Calculated properties

[PET-OMAD-S (machine-learned potential)] Bi4Sb2Te6S3, sheet: energy of formation = -0.20 eV/atom
[PBEsol] MgSiN₂(101̄0) (R3̄m), film 4.1 angstroms in thickness: mean distance to the nearest neighbour = 1.823 Å, distance between the film's outermost nuclei = 4.167 Å, shortest distance between two atoms = 1.664 Å
[optB88-vdW] SnPbTe₃(112̄0) (R3m), film 4.3 angstroms in thickness: electron affinity = 4.93 eV
[rev-vdW-DF2] NbMoSe2Te2 (P-6m2), In substituting for Mo, 1 in 4 (remark: doubtful: the average over energy may be far from the value at the Fermi level itself, and can even change the other way): density of states within about 0.4 eV of the Fermi level = 0.546 states/eV per atom
[MS2] CdMgSSe(112̄0) (P3m1), film 10.4 angstroms in thickness (remark: doubtful: it includes the strain energy of another functional's geometry): surface energy = 0.40 J/m2
[PBEsol] VScB₂(010) (P2₁/m), film 9.2 angstroms in thickness: density of states within about 0.2 eV of the Fermi level = 0.670 states/eV per atom
[PBE0@PBE] AlN, (110) film, about 9 Å thick: ionization energy = 5.85 eV
[PW91] NaTl-type CdLi (Fd3̄m), substitutional Hg impurity at the Cd site, 12.5% Hg substitution: density of states within about 0.4 eV of the Fermi level = 0.313 states/eV per atom
[optB86b-vdW] L12 InAg₃, substitutional Cd impurity at the In site, 1 out of 8: density of states within about 0.4 eV of the Fermi level = 0.301 states/eV per atom
[PBE] HfFe₂ZnO₆ (R3): calculated widest gap near the Fermi level = 0.818 eV, calculated gap between filled and empty levels = 0.818 eV
[PBE] Ga₄P₂AsSb(112̄0) (R3m), film 10.0 angstroms in thickness: electron affinity = 4.23 eV
[PBEsol] Al₂PAs (R3m), +4.5% biaxial strain in the (0001) plane ({111} of the parent cubic lattice): lattice constant a = 4.119 Å, lattice constant c = 18.87 Å
[PBE] TiHfSi₄(010) (Amm2), film 7.2 angstroms in thickness: density of states within about 0.2 eV of the Fermi level = 0.716 states/eV per atom
[PBEsol] Co₈WNbTi₂ (Pmm2), neutral Ti vacancy defect (next to 12 Co, 2 Ti and 2 W), 24-atom supercell, referenced to the pure elements: defect formation energy = 3.44 eV
[optB88-vdW] C15 W₂Zr, substitutional Nb impurity at the W site, 1 out of 16: density of states within about 0.4 eV of the Fermi level = 0.552 states/eV per atom
[PBE] AlInPAs (P3m1), substitutional Si impurity at the As site, 1 out of 9: lattice constant a = 4.089 Å, lattice constant c = 6.831 Å, mean distance from the doped site to its 4 nearest neighbours = 2.512 Å, change in volume per atom = -0.351 %